Calculated properties

- Ni6CuB2 [Immm]: r2SCAN mean Bader basin volume (Ni) 10.1 Å³, mean Bader basin volume (Cu) 10.2 Å³, mean Bader basin volume (B) 6.9 Å³
- TiV2C3 [C2/m, #12]: r2SCAN mean Bader charge (Ti) 1.76 e, mean Bader charge (V) 1.62 e, mean Bader charge (C) -1.67 e
- Sc8CoAg2 [Cm, #8]: r2SCAN mean Bader basin volume (Sc) 17.1 Å³, mean Bader basin volume (Co) 31.0 Å³, mean Bader basin volume (Ag) 36.2 Å³
- CaNi4Au8 [I4/mmm, #139]: r2SCAN electrons per atom (filled shells, Ni 3d) 8.9, band centre from the Fermi level (filled shells, Ni 3d) -1.30 eV, electrons per atom (filled shells, Au 5d) 9.7, band centre from the Fermi level (filled shells, Au 5d) -4.54 eV
- Ca2Ni3CuSn4 [P-4m2, #115]: r2SCAN reflectance (450 nm) 39 %, reflectance (550 nm) 49 %, reflectance (633 nm) 58 %, reflectance (650 nm) 60 %
- Y3Sc2 [R-3m]: r2SCAN field gradient Vzz (Sc) 0.59 ×10²¹ V/m², field gradient's asymmetry (Sc) 0.00, quadrupole coupling size (Sc) 3.15 MHz, highest NQR line (Sc) 0.675 MHz
- Nb14WAl [P4/mmm, #123]: r2SCAN volume 17.8 Å³ per atom
- CeRh3B2 [P6/mmm, #191]: r2SCAN plasma frequency 4.39 eV, rms Fermi velocity 4.52 ×10⁵ m/s, resistivity times mean free path 12.2 ×10⁻¹⁶ Ω m², lowest plasma frequency 2.75 eV, highest plasma frequency 6.53 eV, resistivity times mean free path along best axis 5.66 ×10⁻¹⁶ Ω m²
- SrZn2Sn2 [P4/nmm, #129]: r2SCAN mean interband ε2 from 800 to 2500 nm 14
- CuMg2IrO6 [P1, #1]: r2SCAN bulk over shear modulus 2.23, longitudinal sound speed 6.15 km/s, transverse sound speed 3.26 km/s, mean sound speed 3.65 km/s, Debye temperature 499 K, minimum lattice thermal conductivity 1.5 W/(m K)
- ScZr6N8 [Fm-3m, #225]: r2SCAN colour CIELAB (L*) 44, colour CIELAB (a*) 22, colour CIELAB (b*) -17, colour CIELAB (C*) 27
- Ca2Mg2GeSi [P4mm, #99]: r2SCAN quadrupole coupling size (Ge) 17.7 MHz, highest NQR line (Ge) 2.94 MHz, field gradient Vzz (Si) 1.12 ×10²¹ V/m², field gradient's asymmetry (Si) 0.00
- K2AgCl2F2 [Cmce, #64]: r2SCAN energy above hull 0.0 meV/atom, cohesive energy 3.22 eV/atom, density 3.18 g/cm³
- Zr2Pd9In [P4/mmm, #123]: r2SCAN mean Bader charge (Zr) 1.82 e, mean Bader charge (Pd) -0.49 e, mean Bader charge (In) 0.81 e
- V4Mo3Ru [P4/mmm, #123]: r2SCAN states at the Fermi level per eV per atom of its element (V 3d) 0.44, states at the Fermi level per eV per atom of its element (Mo 4d) 0.43, states at the Fermi level per eV per atom of its element (Ru 4d) 0.34
- Y2CuSi3 [Imm2]: r2SCAN mean interband ε2 from 800 to 2500 nm 23